| Compound | Symmetry | System | experiment | Functional | Result |
|---|---|---|---|---|---|
| zinc-blende AlP | F-43m | +2.25% biaxial strain in the (001) plane, other dimensions held | unstrained AlP (zincblende, F-43m): smallest direct gap 3.62 eV (300 K, excitonic gap, photoluminescence) | r2SCAN | calculated minimum direct energy gap 3.413 eV |
| ordered Sn0.25Ge0.125Si0.625 | R3m, #160 | - | - | PBE | calculated energy band gap 0.00 eV |
| HfTi3Nb2N6 | P4/mmm | - | - | PBEsol | N(E) within ~0.4 eV of EF 0.421 states/eV per atom |
| HfSiC2 | P63mc, #186 | +1% biaxial strain in the (0001) plane | - | LDA | mean atomic volume 12.9 A^3/atom |